DFT results

Q: What does DFT-HSE06 give for AuMnAgO$_4$ (space group #74)?
A: The calculated direct gap E$_g$^dir is 1.39 eV and the calculated band gap in the presence of spin-orbit coupling is 1.34 eV.

Q: What does DFT-HSE06 give for Li$_3$GeF$_7$ (space group #8)?
A: The calculated direct gap E$_g$^dir is 8.06 eV and the calculated band gap in the presence of spin-orbit coupling is 8.01 eV.

Task: estimate the DFT-HSE06 result for Sr2GaSbSe5 (space group Cmc21).
Answer: calculated direct gap E$_g$^dir 1.81 eV, calculated band gap in the presence of spin-orbit coupling 1.31 eV and calculated SOC-corrected minimum direct gap 1.77 eV

Task: estimate the DFT-HSE06 result for OsK$_2$Cs$_3$O$_6$ (space group #12).
Answer: calculated direct gap E$_g$^dir 1.08 eV

Q: What does DFT-HSE06 give for GaCs$_6$Sb$_3$ (space group #11)?
A: The calculated direct gap E$_g$^dir is 1.35 eV, the calculated band gap in the presence of spin-orbit coupling is 1.16 eV and the calculated SOC-corrected minimum direct gap is 1.27 eV.

Q: What does DFT-HSE06 give for AgFr$_5$O$_2$Te (space group #123)?
A: The calculated direct gap E$_g$^dir is 1.79 eV, the calculated band gap in the presence of spin-orbit coupling is 1.76 eV and the calculated SOC-corrected minimum direct gap is 1.80 eV.

Q: What does DFT-HSE06 give for C$_{12}$H$_{12}$ClCuN$_4$O$_4$S$_4$ (space group #2)?
A: The calculated direct gap E$_g$^dir is 3.23 eV and the calculated band gap in the presence of spin-orbit coupling is 3.17 eV.

Task: estimate the DFT-HSE06 result for TlAg$_2$C$_2$O$_6$ (space group #2).
Answer: calculated direct gap E$_g$^dir 0.96 eV and calculated band gap in the presence of spin-orbit coupling 0.90 eV

Q: What does DFT-HSE06 give for Tl2BiCuCl6 (space group I4mm)?
A: The calculated direct gap E$_g$^dir is 2.81 eV, the calculated band gap in the presence of spin-orbit coupling is 1.54 eV and the calculated SOC-corrected minimum direct gap is 2.11 eV.

Task: estimate the DFT-HSE06 result for In$_2$Na$_2$TeS$_6$ (space group #12).
Answer: calculated direct gap E$_g$^dir 2.64 eV, calculated band gap in the presence of spin-orbit coupling 2.10 eV and calculated SOC-corrected minimum direct gap 2.50 eV

Q: What does DFT-HSE06 give for SnVP$_2$O$_8$ (space group #11)?
A: The calculated direct gap E$_g$^dir is 1.41 eV and the calculated band gap in the presence of spin-orbit coupling is 1.41 eV.

Task: estimate the DFT-HSE06 result for VGaBr$_4$ (space group #12).
Answer: calculated direct gap E$_g$^dir 1.05 eV